Calculated properties

When CoPd4Ni8 (space group C2/m, No. 12) is calculated with MACE-MPA-0 (machine-learned potential), the lowest optical-branch frequency at the BZ center (negative for an imaginary mode) is 73.81 1/cm.

We ran r²SCAN on Y2NiPdGa (space group Imm2, No. 44) and found that its V/N is 19.6 Å³/atom.

When CsK5As2 (space group P3m1, No. 156) is calculated with PET-OMAD-S (machine-learned potential), the lowest optical-branch frequency at the BZ center (negative for an imaginary mode) is 44.72 1/cm.

We ran GGA-PBEsol on Ga4Al3P2As5 (space group Imm2, No. 44) and found that its electron band mass is 0.13 mₑ.

We ran SOGGA11-X on Rb3ClBr2 (space group P-3m1, No. 164) (at the lattice parameters of Cs3ClBr2) and found that its calculated electronic band gap is 6.34 eV.

We ran r²SCAN on V2NiAl2B2 (space group Cmmm, No. 65) ((001) biaxial strain, ε∥ = -3%, ε⊥ = 0) and found that its avg. NN distance rNN is 2.110 angstrom, its d_min(V–first shell) is 2.188 angstrom and its distance from V to its farthest first-shell neighbor is 2.220 angstrom.

When CsRbLaRuO6 (space group F-43m, No. 216) is calculated with r²SCAN, the DOS near EF (about ±0.2 eV) is 0.587 states/eV per atom.

We ran BEEF-vdW on In3AlAs2Sb2 (space group P-4m2, No. 115) (uniaxially strained by +2.4% along [100]) and found that its V/N is 32.1 Å³/atom.